Calculated properties

PBEsol run on Ba2SnTiO6 [Amm2], +1% biaxial strain in the (001) plane, other dimensions held finished: E_strain = 2.750 meV/atom, ⟨σ_∥⟩ (tension positive) = 3.438 GPa
PBE run on SbNbAs2I2 [Imm2] (remark: doubtful: it includes the strain energy of another functional's geometry) finished: heat of formation = -0.19 eV atom⁻¹
PBE run on TiTaCSi [R3m] finished: mass density = 8.180 g/cm3, mean NN distance = 2.292 Å, a = 3.079 Å, unit-cell edge length c = 19.95 Å, mean Ti-site bond distance (CN = 3) = 2.110 Å
PBE run on magnesite (MgCO3) [R-3c], +3.6% [11-20] uniaxial strain, lateral dimensions fixed finished: mean NN distance = 1.466 Å, shortest Mg–X distance (X in the first shell) = 2.124 Å, maximum distance from Mg to its first-shell neighbors = 2.195 Å
r2SCAN run on thorium aluminum carbide ThAl2C [R-3m] finished: lowest q = 0 optical phonon frequency ν_opt (minus sign if imaginary) = -280.8 1/cm
HSE06@PBE run on CaAl2Si2-type BaMg2As2 finished: calculated lowest direct band-gap energy E_dir = 2.037 eV
PBEsol run on gallium aluminum phosphide GaAlP2 [Pmn21], (001)-plane biaxial strain: +3% finished: maximum distance from Al to its first-shell neighbors = 2.393 Å, strain along the (001) plane normal = -3.001 %
GFN1-xTB (tight binding) run on Si2CGe [P3m1] finished: cell volume per atom = 16.6 Å3/atom
PBEsol run on Zn8S7Se [P3m1] finished: cell volume per atom = 19.6 Å3/atom
LDA run on NaTaSO2 [P4/mmm], (110)-plane biaxial strain: -1% (remark: doubtful) finished: hole conductivity effective mass (directional harmonic mean) = 0.429 m_e
PBEsol run on B2 RuAl, under uniaxial strain of +1% in the [111] direction finished: N(E) within ~0.2 eV of E_F = 0.814 states/eV per atom, Fermi velocity averaged over the Fermi surface = 5.449 10⁵ m/s
PET-OMAD-S (machine-learned potential) run on LaAgSb2 [P4/nmm], -2.4% biaxial strain in the (100) plane finished: E_strain = 9.671 meV/atom, ⟨σ_∥⟩ (tension positive) = -2.599 GPa
r2SCAN run on KLaZrTiO6 [I-4], (001)-plane biaxial strain: +1.5% finished: a = 5.706 Å, unit-cell edge length c = 8.069 Å, mass density = 5.221 g/cm3, mean NN distance = 2.116 Å, shortest O–X distance (X in the first shell) = 1.957 Å, maximum distance from O to its first-shell neighbors = 2.114 Å
HSE03 run on Al2NP [R3m], (0001)-plane biaxial strain: -2% finished: calculated E_g = 0.00 eV
PBEsol run on AuAsP2S7 [C2] finished: heat of formation = -0.06 eV atom⁻¹
PBE+D3(BJ) run on 14H-SiC [P3m1], (0001)-plane biaxial strain: +0.8% finished: electron band mass = 0.46 m_e; vs experimental value: unstrained SiC (alpha, wurtzite, P63mc): electron mass 0.6 m_e (300 K)
RPBE run on Ti2SiGe [C2/m], biaxially strained by -3.6% in the (010) plane, cell otherwise fixed finished: N(E) within ~0.2 eV of E_F = 0.466 states/eV per atom
AM05 run on Ni2SiO4 [Fd-3m], +2.4% biaxial strain in the (111) plane finished: net spin moment = 0.57 μB/atom
r2SCAN run on titanium tantalum silicide TiTa2Si6 [C222] (remark: doubtful: it includes the strain energy of another functional's geometry) finished: heat of formation = -0.49 eV atom⁻¹
LDA run on Se [Pmma], (010)-plane biaxial strain: +1.5% finished: N(E) within ~0.2 eV of E_F = 0.521 states/eV per atom
HSE06@PBE run on WMo3S8 [Pmm2], +2.4% biaxial strain in the (010) plane, other dimensions held finished: calculated lowest direct band-gap energy E_dir = 1.908 eV
PBEsol run on SnSi2Ge3 [P3m1] finished: N(E) within ~0.2 eV of E_F = 0.056 states/eV per atom
PET-MAD-S 1.6 (machine-learned potential) run on A15 Ti3Ir [Pm-3n] (remark: without LO-TO splitting) finished: highest phonon wavenumber at q = 0 (without LO–TO splitting) = 314 1/cm
PBEsol run on Pb2GeTe3 [P3m1] finished: calculated E_g = 0.43 eV